Computed values

We ran LAK on r2SCAN geometries on wurtzite CdSe (P63mc) with Ga on 6.25% of the Cd sites (1.1×10²¹ cm⁻³) (periodic array of neutral dopants, at the undoped r2SCAN+rVV10 lattice, no spin-orbit coupling) (remark: the same calculation in HSE06 missed its lab check; the mass is rough, as the band is strongly mixed) and found that its optical effective mass of the conduction electrons is 0.480 m_e and its plasma energy E_p without background dielectric screening is 1.78 eV. When S-doped BAs (F-43m, 6.25% of As sites substituted, 2.3×10²¹ cm⁻³) (non-SOC calculation, ordered array of neutral impurities, host at its undoped r2SCAN lattice constants) is calculated with DFT (r2SCAN) (remark: the same calculation in HSE06 missed its lab check), the optical effective mass of the conduction electrons is 0.418 m_e and the plasma energy E_p without background dielectric screening is 2.74 eV. We ran DFT (r2SCAN) on cubic BN (F-43m) with Se on 3.12% of the N sites (2.7×10²¹ cm⁻³) (periodic array of neutral dopants, at the undoped r2SCAN lattice, no spin-orbit coupling) (remark: the same calculation in HSE06 missed its lab check) and found that its optical effective mass of the conduction electrons is 0.450 m_e and its plasma energy E_p without background dielectric screening is 2.85 eV. We ran LAK on r2SCAN+rVV10 geometries on 2H-WSe2 (P63/mmc) with Br on 2.08% of the Se sites (6.7×10²⁰ cm⁻³) (bulk layered crystal, periodic array of neutral dopants, at the undoped r2SCAN+rVV10 lattice, no spin-orbit coupling) (remark: the same calculation in HSE06 missed its lab check; the sampled k-points may miss some valleys) and found that its optical effective mass of the conduction electrons is 0.633 m_e and its plasma energy E_p without background dielectric screening is 1.21 eV. When Al-substituted cubic ZnS (F-43m) ([Al] = 8.0×10²⁰ cm⁻³, 3.12% of Zn sites) (non-SOC calculation, ordered array of neutral impurities, host at its undoped r2SCAN lattice constants) is calculated with TASK on r2SCAN geometries (remark: the same calculation in HSE06 missed its lab check; the sampled k-points may miss some valleys), the optical effective mass of the conduction electrons is 0.494 m_e and the plasma energy E_p without background dielectric screening is 1.49 eV.